We ran r²SCAN on a sheet of S<sub>3</sub>Se<sub>3</sub>VW<sub>2</sub> (on the lattice of NbW2S3Se3) and found that its DOS within ~0.2 eV of E<sub>F</sub> is 0.355 states/eV per atom.
We ran r²SCAN+D3(BJ) on ReSSe (space group P-3m1) (+1% biaxial strain in the (0001) plane) and found that its DOS within ~0.2 eV of E<sub>F</sub> is 0.839 states/eV per atom, its strain-induced change in total energy is 1.497 meV/atom and its average in-plane stress (tensile positive) is 0.797 GPa.
We ran PBE on CoIr (space group P6<sub>3</sub>/mmc) (+3.6% biaxial strain in the (0001) plane) (remark: not the ground state) and found that its DOS within ~0.2 eV of E<sub>F</sub> is 1.517 states/eV per atom, its mean carrier speed at the Fermi energy is 2.872 10⁵ m/s, its spin polarisation near the Fermi level is -21.47 %, its max. atomic spin moment m<sub>s</sub> is 1.666 Bohr magnetons, its strain-induced change in total energy is 57.08 meV/atom and its average in-plane stress (tensile positive) is 17.59 GPa.
We ran PBEsol on Ni3Au3Sn2 (space group R-3m) (-0.75% biaxial strain in the (11-20) plane) and found that its DOS within ~0.2 eV of E<sub>F</sub> is 0.455 states/eV per atom, its strain-induced change in total energy is 0.407 meV/atom and its average in-plane stress (tensile positive) is -0.652 GPa.
When GaInLa (space group P-6m2) (+1.5% biaxial strain in the (10-10) plane) is calculated with PBE+D4, the DOS within ~0.2 eV of E<sub>F</sub> is 0.553 states/eV per atom and the mean carrier speed at the Fermi energy is 4.958 10⁵ m/s.
We ran PW91 on CoSe (space group P6<sub>3</sub>/mmc) (on the lattice of TiSe) and found that its DOS within ~0.2 eV of E<sub>F</sub> is 1.532 states/eV per atom, its mean carrier speed at the Fermi energy is 1.650 10⁵ m/s, its spin polarisation near the Fermi level is -40.74 % and its max. atomic spin moment m<sub>s</sub> is 1.056 Bohr magnetons.
We ran r²SCAN+rVV10 on TaAsF (space group P3m1) and found that its DOS within ~0.2 eV of E<sub>F</sub> is 0.274 states/eV per atom and its mean carrier speed at the Fermi energy is 7.568 10⁵ m/s.
When MoW<sub>5</sub> (space group Cmmm) is calculated with rev-vdW-DF2, the DOS within ~0.2 eV of E<sub>F</sub> is 0.507 states/eV per atom.